Calculated properties

## bare Co(0001) substrate, ordered monolayer of the phosphonic acid C12H11O3P (R-PO(OH)2 → RPO3H* + ½ H2, R = biphenyl-4-yl), molecular coverage 3.17 nm⁻², 1 per periodic cell
r2SCAN+rVV10 on rev-vdW-DF2 geometries results
remark: this kind of calculation missed its lab check; such changes were mostly too negative
change in work function on coating: -1.68 eV

## TiC (space group Fm-3m, cubic), Ar interstitial (Ar_i), kick-out configuration with Ar on the C site, P_Ar = 1 bar, in the absence of compound formation
r2SCAN results
remark: not checked against measurements; the lowest interstitial has a host atom off its site, which may take a high barrier to reach
log10 of the solubility in Ar atoms per host atom (100 °C): -133.6
log10 of the solubility in Ar atoms per host atom (400 °C): -76.7
log10 of the solubility in Ar atoms per host atom (800 °C): -50.2

## CaF2 (space group Fm-3m), Na on Ca's site next to interstitial H, charge 0, C2v symmetry, local vibrational mode: the 3rd highest of 4, a bend or wag of H across its bonds to F and F
r2SCAN results
isotope shift of the harmonic wavenumber (D in place of the defect's H): -299.7 cm-1
harmonic H/D wavenumber ratio (D in place of the defect's H): 1.380

## amorphous In-Ga-Zn oxide (In:Ga:Zn = 2:1:1), O atom (bonded to 4 In; 3.55 Å from the defect) at an O vacancy (charge +2; the missing O was bonded to 3 In and 1 Zn; nearest metals In at 2.2 Å, In at 2.4 Å, In at 2.4 Å, Zn at 2.9 Å and Ga at 3.5 Å)
r2SCAN results
remark: not checked against measurements; a learned potential made the glass; includes a lasting rearrangement of the glass; without the cell's charged background, about 0.2 eV higher per unit of positive charge; with the core hole its sign may differ
initial-state O 1s binding-energy shift (relative to its element's mean in the defect-free film): 0.18 eV
initial-state O 1s binding-energy shift (relative to the same atom without the defect): 0.23 eV

## bare Rh(111) substrate, ordered monolayer of the thiol C10H5F17S (R-SH → RS* + ½ H2, R = 1H,1H,2H,2H-perfluorodecyl), molecular coverage 3.22 nm⁻², 2 per periodic cell
rev-vdW-DF2 results
remark: not checked against measurements
reaction energy per molecule (from the uncoated surface and the gas, negative if favourable): -2.65 eV
reaction energy per area (from the uncoated surface and the gas, negative if favourable): -8.5 eV/nm²
work function of the uncoated surface: 5.45 eV

## Ti substituting for Co at the coincidence interface of Si-terminated CoSi2(111) with Ta-terminated WC-type TaN(0001), substituting on the most open Co site, one solute atom per 0.86 nm², matched at 7:12 surface cells, rotated by 10.9°, TaN strained by -2.2% and -2.2%
r2SCAN results
remark: not checked against measurements; an idealized interface, with no sites tried inside the TaN
segregation energy from its most stable form, off the lattice sites beside an empty Co site, in bulk CoSi2 (negative if bound): -0.55 eV

## the aqueous cleavage of the Si-O bond of Si(OH)2-O in the ring Si(OH)2O(Si(OH)2O) (a cluster model of strained SiO2) by water (helped by H3PO4), 3 further explicit waters, etchant at 1 mol/L, associative path
ωB97M-V/C-PCM//B3LYP-D4 results
remark: this method missed its lab check
Gibbs energy of the second transition state relative to the separated reactants (H transfer, 25 °C): 31.8 kJ/mol
Gibbs energy of the second intermediate relative to the separated reactants (adduct, 25 °C): 24.5 kJ/mol

## zircon (ZrSiO4), pair made of an O vacancy defect and a Si vacancy defect (Vac_O–Vac_Si), charge -1, spin 1/2, about C1 symmetry, nucleus: Zr with 8 O at 2.00 to 2.40 Å, 2.15 Å from the atom with the most spin
r2SCAN on HSE06 geometries results
remark: this charge is never the stable one; the isotropic part lacks core polarization; in a test radical the isotropic part was over 25% off the all-electron value
axial ⁹¹Zr hyperfine coupling b (A∥ = a + 2b): -1.97 MHz